DFT results

formula & system & theory & remark & isotropic ²⁷Al hyperfine coupling a [MHz] & axial ²⁷Al hyperfine coupling b (A∥ = a + 2b) [MHz] \\
\hline
corundum (aluminium oxide) & Hf substituting for Al complexed with Hf substituting for Al, charge -1, spin 1/2, about Ci symmetry, nucleus: Al with 6 O at 1.74 to 2.05 Å, 3.34 Å from the atom with the most spin, mean of 2 alike & HSE06 hybrid DFT & the isotropic part lacks core polarization & 20.7 & 1.14 \\
aluminium nitride (AlN) & B substituting for Al complexed with Y substituting for Al, charge +1, spin 1/2, about Cs symmetry, nucleus: Al with 4 N at 1.85 to 1.91 Å, 1.91 Å from the atom with the most spin, mean of 2 alike & HSE06 hybrid DFT & the isotropic part lacks core polarization & -25.7 & 1.47 \\